DFT results

## KLaWH9 (P-6m2)
r2SCAN results
total magnetic moment per atom: 0.00 μB/atom

## Li2SiP2 (Cc)
r2SCAN+rVV10 results
total magnetic moment per atom: 0.00 μB/atom

## Hf3NbTc2Ge3 (Amm2)
PBEsol results
total magnetic moment per atom: 0.00 μB/atom

## CaI3(SCN) (P-1)
r2SCAN+rVV10 results
total magnetic moment per atom: 0.00 μB/atom